First-principles data

The reaction O-GaEt2* + H2O + H2O → O-GaEt(OH)* + C2H6 + H2O (co-reactant's ligand exchange; following O-H* + GaEt3 → O-GaEt2* + C2H6; the grafted Ga is bonded to one O and one OH of the surface) on α-cristobalite SiO2(101) with 4.9 single silanols per nm² (1.63 nm² cell) was studied in r2SCAN+rVV10, where its length of the new Ga-O bond in the product equals 1.79 Å. The reaction O-H* + O-GaEt2* → (O)2GaEt* + C2H6 (later ligand exchange; following O-H* + GaEt3 → O-GaEt2* + C2H6; the grafted Ga is bonded to one O and one OH of the surface) on hydroxylated β-Ga2O3(010) with 5.8 terminal and 5.8 bridging OH/nm² (1.37 nm² cell) was studied in r2SCAN+rVV10, where its length of the new Ga-O bond in the product equals 1.95 Å. Within r2SCAN+rVV10, the reaction O-H* + GaEt3 → O-GaEt2* + C2H6 (first ligand exchange) on hydroxylated rutile SnO2(110) with 4.7 terminal OH and 4.7 bridging OH per nm² (1.29 nm² cell) (remark: other bonds change too; sensitive to the slab's thickness) is found to have a length of the new Ga-O bond in the product of 1.95 Å. Within r2SCAN+rVV10, the reaction O-H* + GaMe3 → O-GaMe2* + CH4 (first ligand exchange) on Ge(100)-(2×1) with one OH and one H per dimer, all OH on the same side of the dimer row (1.28 nm² cell) is found to have a length of the new Ga-O bond in the product of 1.82 Å. Within r2SCAN+rVV10, the reaction GaMe3 → GaMe2* + Me* (GaMe3 = trimethylgallium) on amorphous HfO2 with 6.7×10¹⁴ OH/cm² (1.19 nm² cell) (remark: one patch of a glass that a learned potential made) is found to have a length of the new Ga-O bond in the product of 2.03 Å and a length of the new C-Hf bond in the product of 2.33 Å.